Calculations on the product complex of the gas-phase ligand exchange BCl2CH2CH3 + Zn(C2H5)2 → BCl(CH2CH3)2 + Zn(C2H5)Cl (singlet) with ωB97X-D3(BJ) yield a Zn-Cl distance (bond that the reaction forms) of 2.32 Å and a Zn-Cl Mayer bond order (bond that the reaction forms) of 0.58.